At the PBEsol on HSE06 geometries level, a F–Cl defect pair (F_i–Cl_C) in 4H-SiC (4H polytype, charge +1, spin 1/2, on the hexagonal site of C, about C1 symmetry, nucleus: Cl with 4 Si at 2.06 to 2.55 Å and 1 F at 2.18 Å, part of the defect, 2.55 Å from the atom with the most spin) (remark: the isotropic part lacks core polarization; in a test radical the isotropic part was over 25% off the all-electron value) shows an isotropic part of the ³⁵Cl hyperfine interaction of 77.5 MHz and a ³⁵Cl dipolar hyperfine constant T (A∥ = a_iso + 2T) of 2.47 MHz. At the HSE06 level, an Y–Cl defect pair (YZr–ClO) in monoclinic ZrO2 (charge -1, spin 1/2, on the O site with 3 Zr at a mean 2.09 Å, about C1 symmetry, nucleus: Cl with 2 Zr at 2.44 to 2.46 Å, 3 O at 2.62 to 2.75 Å and 1 Y at 2.67 Å, part of the defect, 2.46 Å from the atom with the most spin) (remark: the isotropic part lacks core polarization; in a test radical the isotropic part was over 25% off the all-electron value) shows an isotropic part of the ³⁵Cl hyperfine interaction of -2.68 MHz and a ³⁵Cl dipolar hyperfine constant T (A∥ = a_iso + 2T) of -0.38 MHz.